MgZn2CdS2Se2 (space group Pm); DFT-PBEsol; mean electronic relative permittivity: 6.159; long-wavelength refractive index (mean over directions): 2.482
Co6ZnGaPb4 (space group P6/mmm); PBEsol+DMFT; theoretical band gap: 0.0 eV
YZn3Al2 (space group P6/mmm); optB88-vdW; volume: 18 Å³ per atom
MnP$_4$Ru (space group P2/m); PBEsol+SOC; theoretical band gap: 0.0 eV
AsInSb$_2$Se$_2$Te$_4$ (space group Pm); r2SCAN+D3(BJ); theoretical band gap: 0.0 eV
La2IrCuC (space group P4/mmm); DFT-HSE06; volume: 22 Å³ per atom
Al$_2$AsGa$_2$Sb$_3$ (space group P3m1); SevenNet-0 (machine-learned potential) (remark: without LO-TO splitting); top optical phonon: 313 cm⁻¹
CdI2-type silicon(IV) sulfide (space group P$\bar{3}$m1), uniaxial [11$\bar{2}$0] strain of +0.75%; r2SCAN+D3(BJ); lattice constant a: 3.275 Å; lattice constant c: 5.832 Å; density: 2.814 g/cm³; mean distance to the nearest neighbour: 2.294 Å; shortest distance from S to its first shell of neighbours: 2.294 Å; longest distance from S to its first shell of neighbours: 2.307 Å [measured: unstrained SiS2 (Ibam): density 2020 kg/m³, or 2.02 g/cm³ (298 K)]
FeO$_3$Ti (space group Amm2); DFT-PBEsol; density of states within about 0.2 eV of the Fermi level: 0.338 states/eV per atom; spin polarisation near the Fermi level: -95.83 %; largest spin moment on one atom: 3.335 μB [measured: FeO3Ti (R-3): ordered moment 4 μB (for Fe, approximate, neutron diffraction)]
FeRu3Ga12 (space group Amm2); DFT-HSE06; longest distance from Ru to its first shell of neighbours: 2.876 Å
Mg$_3$MoP$_4$ (space group Pmn2$_1$); optB86b-vdW (remark: doubtful: it includes the strain energy of another functional's geometry); energy of formation: -0.3 eV per atom
Se$_5$Zr (space group Cmcm), uniaxial [001] strain of -0.8%; r2SCAN+D3(BJ); energy relative to the unstrained cell: 0.379 meV/atom; uniaxial stress, positive in tension: -0.591 GPa
Be$_2$MgS$_2$Se (space group Cc), uniaxial ε_[001] = +2.4%, ε$_⊥$ = 0; PBEsol+D3(BJ); theoretical smallest direct gap: 3.146 eV
Cu2Zn3 (space group R-3m); PET-MAD-S 1.6 (machine-learned potential) (remark: without LO-TO splitting); top optical phonon: 200 cm⁻¹
AgSnY$_2$ (space group Fm$\bar{3}$m); vdW-DF-cx (remark: without LO-TO splitting); top optical phonon: 158 cm⁻¹
GaGeLaZn$_2$ (space group Imm2); rSCAN; density of states within about 0.2 eV of the Fermi level: 0.262 states/eV per atom
Li$_2$PtSb (space group F$\bar{4}$3m); rev-vdW-DF2; theoretical band gap: 0.0 eV
NbTi3Si4 (space group Pmm2); PET-OMat-S (machine-learned potential); lowest optical phonon at the zone centre (negative if imaginary): 102.7 cm⁻¹
K3Ag3P2 (space group R-3m); r2SCAN-L; volume: 26 Å³ per atom
K3NaSe4O10 (space group Pm), on the lattice of K3NaS4O10; SG4; mean electronic relative permittivity: 3.149; long-wavelength refractive index (mean over directions): 1.774
Ba$_3$MoO$_6$ (space group R$\bar{3}$); DFT-r2SCAN; lowest optical phonon at the zone centre (negative if imaginary): 60.68 cm⁻¹
AlCaIr$_2$Zr (space group I$\bar{4}$m2); DFT-r2SCAN; resistivity from phonons at 300 K (in the basal plane): 35.00 μΩ cm; resistivity from phonons at 300 K (along c): 31.62 μΩ cm; electron-phonon coupling constant λ: 0.328; electrons' mean free path at 300 K: 6.178 nm
Cd$_3$Se$_2$Te$_2$Zn (space group Amm2); PET-MAD-S 1.6 (machine-learned potential) (remark: without LO-TO splitting); top optical phonon: 178 cm⁻¹
CaBi2ZrO6 (space group R3), at 6 GPa; r2SCAN0; theoretical smallest direct gap: 5.359 eV
B$_2$TiW (space group Amm2); r2SCAN+rVV10; volume: 10 Å³ per atom
Au$_2$InSn (space group Fm$\bar{3}$m); optB88-vdW; energy of formation: -0.1 eV per atom
AsLi$_2$Rb (space group R$\bar{3}$m); M06; theoretical smallest direct gap: 1.936 eV
AlNbTi (space group Imma); DFT-PBEsol; lowest optical phonon at the zone centre (negative if imaginary): 43.73 cm⁻¹
pyrochlore Lu$_2$O$_7$V$_2$, P = 6 GPa; DFT-r2SCAN (remark: without LO-TO splitting); top optical phonon: 755 cm⁻¹
BiO$_6$SbSr$_2$ (space group R$\bar{3}$), P = 8 GPa; GW (G0W0 from HSE06); theoretical band gap: 4.0 eV
Zn2SeTe (space group I-42d); PET-OMAD-S (machine-learned potential); shear modulus (Hill average): 24.60 GPa; Young's modulus (Hill average): 64.20 GPa; energy relative to the P3m1 structure: -17.56 meV/atom; Poisson's ratio (Hill average): 0.305; longitudinal speed of sound in a polycrystal: 3.961 km/s; transverse speed of sound in a polycrystal: 2.098 km/s
BaCuGaZn$_2$ (space group Imm2); MACE-MPA-0 (machine-learned potential) (remark: without LO-TO splitting); top optical phonon: 172 cm⁻¹